SrCaIr2O6 [C2/m], 2 + 2 superlattice / SevenNet-l3i5 (machine-learned potential) / VRH shear modulus G: 61.63 GPa / Hill-averaged Young's modulus: 162.4 GPa / Poisson's ratio (Voigt–Reuss–Hill average): 0.318 / longitudinal sound speed in the polycrystalline material: 5.275 km s⁻¹ / aggregate shear-wave velocity V_S: 2.726 km s⁻¹ / Debye temperature from elastic wave velocities: 394.9 K